Computed values

formula	space group	theory	remark	maximum local magnetic moment [Bohr magnetons]	μ_0M_s [T]	E(lowest non-FM order) − E(FM) [meV per magnetic atom]
triclinic Ni6CaK5O12	P1, triclinic	r2SCAN+U	the magnetic order is undecided	1.57	0.03	-19
rhombohedral V2Ni10MgO16	R-3m, rhombohedral	r2SCAN+U	the magnetic order is undecided	1.68	0.33	-84.4